triclinic V2CuO6 [#2], +1% uniaxial strain along [001] | PBEsol | calculated bandgap energy: 0.54 eV
BaCaAg2Te2F2 [P4mm] | GW (G0W0@PBEsol) | calculated bandgap energy: 2.18 eV
trigonal Sn3Ge2Si7 [#156], -1% biaxial strain in the (11-20) plane | HISS+SOC | calculated bandgap energy: 0.78 eV
C6I6 [P21/c] | TPSSh | calculated bandgap energy: 1.92 eV
monoclinic Cr3Mo2C2 [#12] | HSE06 | calculated bandgap energy: 0.00 eV
NbS [P-6m2], +1.5% uniaxial strain along [1-100] | HSE06 | calculated bandgap energy: 0.00 eV
orthorhombic CdSr2Sb2 [#36] | LDA | calculated bandgap energy: 0.57 eV
Sb10Te3 [R-3m] | rev-vdW-DF2 | calculated bandgap energy: 0.00 eV
Ta5Mn [Cmmm], -1.5% biaxial strain in the (001) plane | r2SCAN | calculated bandgap energy: 0.00 eV
monoclinic BiZnMgSbN4 [#7], +1% biaxial strain in the (001) plane | r2SCAN | calculated bandgap energy: 1.26 eV
monoclinic Li3Cu2Au4 [#12] | HSE06 | calculated bandgap energy: 0.00 eV
TlI-type SnS, -0.8% uniaxial strain along [010] | HSEsol | calculated bandgap energy: 0.54 eV [measured: unstrained SnS (Pnma): band gap = 1.08 eV (300 K, optical absorption)]